Within r2SCAN meta-GGA, Zr₁₂AgAl₃ (space group P4/mmm) is found to have an electrical resistivity of a square nanowire 8 nm wide at 300 K (r2SCAN, with any SOC correction) of 106.0 μΩ-cm, a r2SCAN Drude scattering time τ of electrons at 300 K, including any SOC correction of 5.8 fs, a Ziman resistivity ρ_e-ph at T = 77 K of 16.00 μΩ-cm, a r2SCAN plasma energy including any spin-orbit correction of 3.06 eV, a relative increase in electron-phonon resistivity with temperature at 300 K in r²SCAN (spin-orbit correction included, if any) of 0.354 % per K and a ratio of worst-direction to best-direction resistivity in r2SCAN, after any SOC correction of 1.08. Zr₄RhSi (space group I422) (spin-orbit: if heavy) was studied in r2SCAN meta-GGA, where its electrical resistivity of a square nanowire 8 nm wide at 300 K (r2SCAN, with any SOC correction) equals 48.4 μΩ-cm. Within r2SCAN meta-GGA, Ti₄CuO₂ (space group Cmcm) is found to have an electrical resistivity of a square nanowire 8 nm wide at 300 K (r2SCAN, with any SOC correction) of 65.1 μΩ-cm, a r2SCAN Drude scattering time τ of electrons at 300 K, including any SOC correction of 7.0 fs, a phonon-limited resistivity at 77 K from the Ziman formula (r2SCAN, including any spin-orbit correction) of 9.35 μΩ-cm, an intraband plasma energy at the r2SCAN level of 3.07 eV, a relative increase in electron-phonon resistivity with temperature at 300 K in r²SCAN (spin-orbit correction included, if any) of 0.389 % per K and a ratio of worst-direction to best-direction resistivity in r2SCAN, after any SOC correction of 1.66. hcp silver (space group P6₃/mmc) was studied in r2SCAN meta-GGA, where its electrical resistivity of a square nanowire 8 nm wide at 300 K (r2SCAN, with any SOC correction) equals 9.5 μΩ-cm, its r2SCAN Drude scattering time τ of electrons at 300 K, including any SOC correction equals 29.3 fs, its phonon-limited resistivity at 77 K from the Ziman formula (r2SCAN, including any spin-orbit correction) equals 0.38 μΩ-cm, its r2SCAN plasma energy including any spin-orbit correction equals 9.25 eV, its relative increase in electron-phonon resistivity with temperature at 300 K in r²SCAN (spin-orbit correction included, if any) equals 0.347 % per K and its ratio of worst-direction to best-direction resistivity in r2SCAN, after any SOC correction equals 1.01.